First-principles data

Crystal & Case & Method & Remark & Lower-bound estimate of the decadic logarithm of the uptake-rate ratio of oxidised TiN to HfO2 at 250 °C & Lower-bound estimate of the decadic logarithm of the uptake-rate ratio of oxidised TiN to HfO2 at 400 °C & Lower-bound estimate of the decadic logarithm of the uptake-rate ratio of oxidised TiN to HfO2 at 550 °C & Upper estimate of the log10 relative uptake rate, surface-oxidized TiN versus HfO2, at 250 °C & Upper estimate of the log10 relative uptake rate, surface-oxidized TiN versus HfO2, at 400 °C & Upper estimate of the log10 relative uptake rate, surface-oxidized TiN versus HfO2, at 550 °C \\
\hline
TiN(111) with a full O layer on the sites of the next N layer and one third of the O terminated by H, versus amorphous HfO2 (6.7 OH/nm²) & initial uptake of MoO2Cl2 after the inhibitor butylphosphonic acid (100 Pa; a full layer wherever it stays), precursor gas at 10 Pa & transition-state theory on r2SCAN+rVV10 (no better than guessing on published processes) & this method missed its lab check on sticking probabilities; first steps on ideal surfaces, not a film's selectivity; one patch of a glass that a learned potential made; the limits are for a further step that takes 1 s or no time; this approach missed its lab check on selectivity; uptake on HfO2 is rough; uptake on oxidised TiN is rough & 3.6 & 2.8 & 2.3 & 5.0 & 5.0 & 4.8 \\